First-principles data

DD-r²SCANH gives P4S9 (P21/c) (-1% uniaxial strain along [100]) a theoretical electronic band gap of 4.13 eV.
r2SCAN gives CMn6 (P-31m) a theoretical electronic band gap of 0.00 eV.
r²SCAN50 predicts that BiF6Mo (R-3) has a theoretical electronic band gap of 7.34 eV.
HSE06+D3 gives C18H4F4N4S4 (P-1) (external pressure of 2 GPa) a theoretical electronic band gap of 1.78 eV.
DD-RSH-CAM gives LaMg2O6Ta (R-3) (+3% [11-20] uniaxial strain, lateral dimensions fixed) a theoretical electronic band gap of 6.86 eV.
LDA predicts that PbSnSe2 (P-1) has a theoretical electronic band gap of 0.52 eV.
revPBE0 predicts that Hg2Pb3S4Te (Imm2) has a theoretical electronic band gap of 2.06 eV.
r2SCAN gives FeInRh2 (Pm-3m) a theoretical electronic band gap of 0.00 eV.
HSE06 gives CoCu6 (C2/m) a theoretical electronic band gap of 0.00 eV.
HSE06 predicts that As2Ba3Bi (P-62m) has a theoretical electronic band gap of 0.61 eV.
evGW@r²SCAN predicts that chalcopyrite copper gallium ditelluride (uniaxial strain ε = +1% along [110]) has a theoretical electronic band gap of 1.12 eV. Experiment gives CuGaTe2 (I-42d) a band gap of 1.24 eV (300 K, p-type).
vdW-DF2 predicts that Nb3Te2 (I4/mmm) (uniaxial strain ε = -0.75% along [110]) has a theoretical electronic band gap of 0.00 eV.